DFT results

BaBi2O4 [No. 12], biaxially strained by +2.4% in the (100) plane; r²SCAN+D3(BJ)-ATM; total energy per atom referenced to zero strain: 4.713 meV per atom; average of the two in-plane principal stresses (tension taken as positive): 1.584 GPa
gamma-silicon nitride [No. 227], strained +1.8% in shear between [001] and [110]; r²SCAN+D3(BJ); total energy per atom referenced to zero strain: 3.015 meV per atom; shear stress σs: 6.568 GPa
α-gallium nitride, strained +1.5% in shear between [0001] and [1-100]; PBEsol+D3; total energy per atom referenced to zero strain: 0.706 meV per atom; shear stress σs: 1.338 GPa
LaSc4 [No. 139], [001] axis strained by +2.4%, remaining dimensions unchanged; SevenNet-l3i5 (machine-learned potential); total energy per atom referenced to zero strain: 3.465 meV per atom; uniaxial tensile stress (negative in compression): 1.708 GPa
Cd6SeS3Te2 [No. 5], strained +3.6% in shear between [100] and [010]; r2SCAN meta-GGA; total energy per atom referenced to zero strain: 2.495 meV per atom; shear stress σs: 0.768 GPa
AgZn2InSe4 [I-42m], -1.5% biaxial strain in the (001) plane; GGA-PBEsol; total energy per atom referenced to zero strain: 2.057 meV per atom; average of the two in-plane principal stresses (tension taken as positive): -0.900 GPa
BaTiAs2 [No. 194], +3.6% (0001) biaxial strain, out-of-plane dimension fixed; SevenNet-0 (machine-learned potential); total energy per atom referenced to zero strain: 22.03 meV per atom; average of the two in-plane principal stresses (tension taken as positive): 3.635 GPa
GaAlB2N4 [No. 160], biaxially strained by +2% in the (0001) plane; r2SCAN meta-GGA; total energy per atom referenced to zero strain: 11.04 meV per atom; average of the two in-plane principal stresses (tension taken as positive): 10.61 GPa
InB4NAs4 [No. 160], +2.4% (10-10) biaxial strain, out-of-plane dimension fixed; GGA-PBEsol; total energy per atom referenced to zero strain: 16.36 meV per atom; average of the two in-plane principal stresses (tension taken as positive): 7.323 GPa
Ag2ZnSiO4 [No. 7], +3% (001) biaxial strain, out-of-plane dimension fixed; PET-MAD-S 1.6 (machine-learned potential); total energy per atom referenced to zero strain: 14.44 meV per atom; average of the two in-plane principal stresses (tension taken as positive): 5.745 GPa
PbCdSnS3 [No. 156], biaxially strained by +1.5% in the (0001) plane; SevenNet-0 (machine-learned potential); total energy per atom referenced to zero strain: 2.424 meV per atom; average of the two in-plane principal stresses (tension taken as positive): 1.055 GPa
Fe3Si [Fm-3m], -2.4% uniaxial strain along [001], other dimensions held; r2SCAN meta-GGA (remark: doubtful); total energy per atom referenced to zero strain: 4.442 meV per atom
K2CoF2Br2 [C2/m], +1% biaxial strain in the (001) plane; CHGNet 0.3.0 (machine-learned potential); total energy per atom referenced to zero strain: 0.431 meV per atom; average of the two in-plane principal stresses (tension taken as positive): 0.287 GPa
tetragonal WO3 [P4/ncc], -1.5% uniaxial strain along [110]; AM05; total energy per atom referenced to zero strain: 2.104 meV per atom; uniaxial tensile stress (negative in compression): -3.537 GPa
HgPtCl6 [C2/m], +3% uniaxial strain along [001], other dimensions held; MACE-MPA-0+D3(BJ) (machine-learned potential); total energy per atom referenced to zero strain: 2.096 meV per atom; uniaxial tensile stress (negative in compression): 0.844 GPa
Ba2Ga2TaNbO10 [P-1], -1.2% biaxial strain in the (001) plane; GGA-PBEsol; total energy per atom referenced to zero strain: 2.112 meV per atom; average of the two in-plane principal stresses (tension taken as positive): -2.035 GPa
AuAsO2 [No. 11], biaxially strained by +0.8% in the (001) plane; SevenNet-l3i5 (machine-learned potential) (remark: doubtful: it relaxed to a cell whose proportions differ from the given one's by over 8%); total energy per atom referenced to zero strain: 0.392 meV per atom; average of the two in-plane principal stresses (tension taken as positive): 0.480 GPa
trigonal GST-147, +2.4% uniaxial strain parallel to [1-100]; DFT-LDA; total energy per atom referenced to zero strain: 3.236 meV per atom; uniaxial tensile stress (negative in compression): 1.466 GPa
Rh2O3(II)-type gallium oxide, -1% uniaxial strain parallel to [001]; MACE-MPA-0 (machine-learned potential); total energy per atom referenced to zero strain: 0.785 meV per atom; uniaxial tensile stress (negative in compression): -2.617 GPa
HfSn4S6Se4 [No. 156], biaxially strained by -1.5% in the (0001) plane; rVV10; total energy per atom referenced to zero strain: 4.518 meV per atom; average of the two in-plane principal stresses (tension taken as positive): -2.003 GPa
layered hexagonal MgMoN2, +3% (0001) biaxial strain, out-of-plane dimension fixed; optB88-vdW; total energy per atom referenced to zero strain: 35.17 meV per atom; average of the two in-plane principal stresses (tension taken as positive): 17.65 GPa
zinc blende ZnO, [110] axis strained by -2.4%, remaining dimensions unchanged; CHGNet 0.3.0 (machine-learned potential); total energy per atom referenced to zero strain: 3.955 meV per atom; uniaxial tensile stress (negative in compression): -4.360 GPa
orthorhombic indium vanadate, -1.6% uniaxial strain parallel to [100]; r2SCAN meta-GGA; total energy per atom referenced to zero strain: 1.661 meV per atom; uniaxial tensile stress (negative in compression): -2.433 GPa
MoNiAl2 [Fm-3m], +1% biaxial strain in the (001) plane; GGA-PBEsol (remark: doubtful); total energy per atom referenced to zero strain: 1.665 meV per atom
Al4NAs3 [No. 38], biaxially strained by +2% in the (010) plane; GFN1-xTB (tight binding) (remark: doubtful: it relaxed to a cell whose proportions differ from the given one's by over 8%); total energy per atom referenced to zero strain: 3.848 meV per atom; average of the two in-plane principal stresses (tension taken as positive): 1.577 GPa
HfGeSe4 [I41/a], -1.2% uniaxial strain along [100]; SevenNet-0 (machine-learned potential); total energy per atom referenced to zero strain: 0.635 meV per atom; uniaxial tensile stress (negative in compression): -0.728 GPa
Sr2AsCl [No. 166], biaxially strained by +2% in the (0001) plane; DFT-LDA; total energy per atom referenced to zero strain: 4.557 meV per atom; average of the two in-plane principal stresses (tension taken as positive): 1.282 GPa
InGa2P3 [No. 119], biaxially strained by +1.2% in the (001) plane; r2SCAN meta-GGA; total energy per atom referenced to zero strain: 2.330 meV per atom; average of the two in-plane principal stresses (tension taken as positive): 1.468 GPa
BeZn3S4 [No. 215], -0.8% uniaxial strain parallel to [001]; GGA-PBEsol; total energy per atom referenced to zero strain: 0.275 meV per atom; uniaxial tensile stress (negative in compression): -0.558 GPa
SrPtCuZn [R3m], +2.4% uniaxial strain along [1-100]; PET-OMat-S (machine-learned potential); total energy per atom referenced to zero strain: 3.302 meV per atom; uniaxial tensile stress (negative in compression): 1.943 GPa
Ba2LaTaO6 [R-3], +2.4% biaxial strain in the (10-10) plane, other dimensions held; MACE-MPA-0 (machine-learned potential); total energy per atom referenced to zero strain: 14.69 meV per atom; average of the two in-plane principal stresses (tension taken as positive): 5.742 GPa
wurtz-kesterite Ag2ZnSiS4, biaxially strained by -1.5% in the (010) plane; r2SCAN meta-GGA; total energy per atom referenced to zero strain: 2.764 meV per atom; average of the two in-plane principal stresses (tension taken as positive): -1.420 GPa